Q: What does r2SCAN+D3(BJ) give for monoclinic C5H3Cl2HgI2As [C2/c]?
A: The formation energy from the elements is -0.10 eV atom⁻¹.

Q: What does rev-vdW-DF2 give for ZrTe2O6 [P-3m1]?
A: The formation energy from the elements is -1.89 eV atom⁻¹.

Q: What does DFT-PBEsol give for tetragonal CoFe2Ni3Re4 [P4mm]?
A: The formation energy from the elements is 0.19 eV atom⁻¹.

Q: What does DFT-PBEsol give for cubic BHf4O3 [Pm-3m]?
A: The formation energy from the elements is -2.02 eV atom⁻¹.

Task: estimate the DFT-r2SCAN result for orthorhombic MgNi5 [Cmmm] (remark: doubtful).
Answer: formation energy from the elements -0.01 eV atom⁻¹

Q: What does DFT-PBEsol give for ZnN4H8Cl2 [C2/m]?
A: The formation energy from the elements is -0.48 eV atom⁻¹.

Task: estimate the PET-OMat-S (machine-learned potential) result for NaAc2FeSe6 [Fm-3m].
Answer: formation energy from the elements -1.00 eV atom⁻¹

Task: estimate the MACE-MPA-0 (machine-learned potential) result for LaCeCu2Ge2 [P-6m2].
Answer: formation energy from the elements -0.63 eV atom⁻¹